Calculated properties

Formula	Case	Functional	Remark	Gibbs free energy of the reactant complex relative to the separated reactants at 25 °C [kJ mol⁻¹]	Gibbs free energy change at 25 °C from the separated reactants to transition state 1 (Si-F bond-forming step) [kJ mol⁻¹]	ΔG of the adduct intermediate with respect to the separate reactants at 25 °C [kJ mol⁻¹]	G(TS2) − G(separated reactants) for Si–Si cleavage with H transfer at 25 °C [kJ mol⁻¹]	ΔG_PC relative to isolated reactants (T = 25 °C) [kJ mol⁻¹]
Si(OH)3-SiH3 + 2 HF (aqueous Si–Si cleavage, Si cluster model)	associative route in 1 M pre-associated etchant with 3 extra explicit solvent waters	LC-ωPBE-D3(BJ)/SMD//B3LYP-D4	this method missed its lab check	25.1	63.8	36.4	100.0	-95.3